Computed values

At the HSE06 on r2SCAN+rVV10 geometries level, layered hexagonal (held flat) GaN with Lu on 33.3% of the cation sites (clamped to the wurtzite phase's (0001) plane at 0% biaxial strain, one quasi-random Ga32Lu16N48 cell) (remark: not checked against measurements) shows an energy relative to the wurtzite film of 358.8 meV per formula unit. According to GGA-PBEsol, Mg-Si co-doped h-BN-like AlN (16.7% Mg, 16.7% Si of cation sites), constrained to be planar (wz (0001) in-plane lattice, ε_∥ = -2%, 1 SQS, Al₃₂Mg₈Si₈N₄₈) (remark: not checked against measurements) has an energy relative to the wurtzite film of 541.1 meV per formula unit. According to r²SCAN, Be-doped layered hexagonal ZnO (25% of cation sites, layers held flat) (wz (0001) in-plane lattice, ε_∥ = +1%, 1 SQS, Zn₃₆Be₁₂O₄₈) (remark: not checked against measurements) has an energy relative to the wurtzite film of 198.4 meV per formula unit. According to r2SCAN+rVV10, h-BN-like AlN with 6.25% Si and 2.08% compensating vacancies on the cation sublattice, constrained to be planar (wz (0001) in-plane lattice, ε_∥ = +3%, 1 SQS, Al₄₄Si₃N₄₈) (remark: not checked against measurements) has an energy relative to the wurtzite film of 206.4 meV per formula unit.